First-principles data

AbA/BaB/AbA/BaB-stacked 4-layer WSe2, site letters run upward through the stack, cations lowercase and anions uppercase by r2SCAN+rVV10 (remark: not checked against measurements) → calculated band gap 1.25 eV